Calculated properties

One impact of a neutral 50 eV Ar atom on GaN(0001) with an Cl to top-Ga ratio of 3:4 (incident along the normal, on a line that passes 1.42 Å from Cl 1.8 Å above the top and 0.16 Å from Ga 0.1 Å below the top, slab at 0 K) was studied in RPBE molecular dynamics (remark: not checked against measurements; one trajectory, not a mean), where its number of original slab bonds still broken between the remaining atoms after relaxation equals 8 and its number of bonds created between the surviving slab atoms after relaxation equals 5.

Within HISS, the P-vacancy pair (P_Si–V_N) in β-silicon nitride (on the N site with 3 Si neighbours at a mean 1.74 Å, net spin 0 μB at charge +2 and 1 μB at charge +1) (remark: one charge is never the lowest (negative U); one vibration describes it poorly; such barriers missed their lab check, and real ones can be far lower) is found to have a classical hole-capture energy barrier from the crossing of the configuration-coordinate curves, initial charge +1 of 0.07 eV.